Within r2SCAN, HgLi2Br4 in I-42m (at p = 1 GPa) (remark: without LO-TO splitting) is found to have a top zone-centre optical mode of 341 1/cm.

Within rev-vdW-DF2, CuCo4Y5 in P4/mmm (remark: doubtful) is found to have a DOS within ~0.2 eV of EF of 0.624 states/eV per atom, a spin polarization around the Fermi energy of -5.83 % and a maximum spin magnetic moment on a single atom of 0.768 Bohr magnetons.

Nb2CaO6 in C2/m (at the lattice parameters of CaV2O6) was studied in GW (G0W0 from r2SCAN), where its calculated minimum vertical band gap equals 6.301 eV.

Within HSE06, Pb2Pt in Fm-3m is found to have a formation enthalpy of -0.27 eV/atom.

Within PET-OMat-S (machine-learned potential), Zn2PbCs2Se3S in Cm is found to have a bulk modulus K of 22 GPa.

Within r2SCAN, InAlSb2 in P-4m2 (+1.6% biaxial strain in the (001) plane, other dimensions held) is found to have an energy relative to the unstrained structure of 5.541 meV/atom and an average in-plane stress (σxx + σyy)/2 (tensile > 0) of 1.664 GPa.

Within HSE06, Al3V2 in C2/m is found to have a calculated band gap of 0.00 eV.

AlAgGeSeS3 in P1 was studied in WC (remark: doubtful), where its orientationally averaged effective hole mass (harmonic average) equals 1.628 m_0.

Within BEEF-vdW, MgCoMn3O8 in P63mc (remark: not the ground state) is found to have a total magnetic moment per atom of 0.92 Bohr magnetons per atom.

Within HSE06, ordered Cs0.5K0.5InPb in P4mm (+2.25% shear deformation between [100] and [001]) is found to have a calculated band gap of 0.00 eV.

CuF3 in C2/m (-1.6% biaxial strain in the (001) plane) was studied in PBEsol+D3(BJ), where its maximum spin magnetic moment on a single atom equals 1.009 Bohr magnetons.

InRh2Fe in R-3m was studied in WC (remark: not the ground state), where its DOS within ~0.4 eV of EF equals 0.908 states/eV per atom and its maximum spin magnetic moment on a single atom equals 3.288 Bohr magnetons.

Within AM05, Al2Cu3Ag2 in C2/m is found to have a calculated band gap of 0.00 eV.

Within HSE06, PbGe2 in Imm2 is found to have a DOS within ~0.2 eV of EF of 0.068 states/eV per atom.

CuPtNb in P-6m2 was studied in HSE06, where its C13 equals 99.47 GPa, its C33 equals 471.1 GPa, its C44 equals 44.24 GPa, its ν (Hill average) equals 0.348, its isotropic aggregate VP equals 4.938 km/s and its polycrystalline transverse sound velocity equals 2.384 km/s.

Hg3Cd3Se2S4 in Cm was studied in r2SCAN, where its orientationally averaged effective hole mass (harmonic average) equals 0.171 m_0 and its highest Γ-point phonon frequency of the simulation cell equals 280.2 1/cm.